A neutral ruthenium-on-aluminum antisite defect in Al1 Ru4 Ti3 in #47 (32-atom cell, from the pure elements) was studied in BEEF-vdW (remark: doubtful: it includes the strain energy of another functional's geometry), where its energy of formation equals 2.50 eV.

Ba2SiTe4 in P21/m was studied in PBEsol, where its incompressibility equals 26 GPa.

Zr4TiC5 in I4/mmm was studied in r²SCAN+SOC, where its heat of formation equals -1.01 eV atom⁻¹.

Within LDA, the (100) Cu1 In1 Sn1 surface in #129 (9.0 Å film) is found to have an E_vac − EF of 4.49 eV.

Within vdW-DF3-opt1, a neutral Te vacancy in HfTeSe4 in C2/m (36-atom cell, from the pure elements) (remark: doubtful: it includes the strain energy of another functional's geometry) is found to have an energy of formation of 1.39 eV.

A neutral missing strontium atom in Au1 In1 La1 Sr1 in #216 (32-atom cell, from the pure elements) was studied in r²SCAN, where its energy of formation equals 2.30 eV.

The (001) surface of CaSe2O5 (calcium diselenite) in #15 (8.0 Å film) was studied in PBEsol, where its electron affinity equals 2.79 eV.

A neutral Ge vacancy (site 3 of 3) in SnGe3Si6 in Imm2 (30-atom cell, from the pure elements) was studied in SevenNet-0 (machine-learned potential) (remark: doubtful: a label or description may not fit the structure that was computed), where its energy of formation equals 0.87 eV.

the (110) Al1 Zn1 surface in #123 (11.9 Å film) was studied in r²SCAN, where its mean nearest-neighbour distance equals 2.774 Å, its film thickness measured between the outermost atomic centers equals 10.03 Å and its smallest interatomic separation equals 2.757 Å.

BaSrRhGe in R3m was studied in r²SCAN (remark: doubtful), where its mean carrier speed at the Fermi energy equals 2.341 10⁵ m/s.

Bi1 S2 Sb3 Se2 Te2 in #6 was studied in PET-OMat-S (machine-learned potential) (remark: doubtful: it includes the strain energy of another functional's geometry), where its energy relative to the composition-weighted average of Sb2SSeTe and Bi2SSeTe in their P21/m forms equals 3.926 meV per atom.

Within HSE06+D3, a 2D sheet of ordered InSe0.5S0.5 in #31 (3 layers) is found to have a theoretical band-gap energy of 1.81 eV.

the (100) As4 Ge1 Sn1 Zn2 surface in #82 (5.7 Å film) was studied in r²SCAN+D3(BJ), where its electron affinity equals 4.89 eV.

Cu3 Sc1 Y2 in #123 was studied in r²SCAN+rVV10, where its D(E) averaged from about 0.4 eV below to about 0.4 eV above EF equals 0.665 states/eV per atom.

the (110) Pt3 V2 Zn1 surface in #123 (7.7 Å film) was studied in PBEsol, where its surface energy per unit area equals 2.63 J m-2.

Substitutional carbon on the nitrogen site (site 2 of 7) in N7 Ti4 V1 Zr2 in #44 (14.3% C) was studied in PBEsol, where its D(E) averaged from about 0.4 eV below to about 0.4 eV above EF equals 0.440 states/eV per atom.

Within PBEsol, a neutral missing fluorine atom (site 1 of 3) in F5 In1 Mg1 in #15 (28-atom cell) is found to have a net magnetic moment of the simulation cell (spin only) of 0.982 μ_B.

the (001) Co1 La1 Sr1 surface in #63 (9.8 Å film) was studied in r²SCAN, where its surface energy per unit area equals 0.52 J m-2.

Within PET-OMat-S (machine-learned potential), the (001) surface of NiCuAl in Cmcm (7.6 Å film) is found to have a surface energy per unit area of 1.80 J m-2.

Within PBEsol, the (10-10) surface of NiAl5 in P-3m1 (4.9 Å film) (remark: doubtful) is found to have a D(E) averaged from about 0.2 eV below to about 0.2 eV above EF of 0.472 states/eV per atom.

Within MACE-MPA-0 (machine-learned potential), ScO in R-3m is found to have a heat of formation of -2.91 eV atom⁻¹.

Mn1 Nb1 Ru3 Ta1 in #139 was studied in AM05 (remark: doubtful: it includes the strain energy of another functional's geometry), where its heat of formation equals -0.16 eV atom⁻¹.

Sn substituting for Sb in FrNa2SbS4 in I-42m (1 in 4) was studied in BEEF-vdW (remark: doubtful: it includes the strain energy of another functional's geometry), where its ΔE_sub equals 0.53 eV.

the (001) Cr1 Hf2 N3 surface in #139 (6.6 Å film) was studied in r²SCAN+rVV10 (remark: doubtful: it includes the strain energy of another functional's geometry), where its surface energy per unit area equals 1.49 J m-2.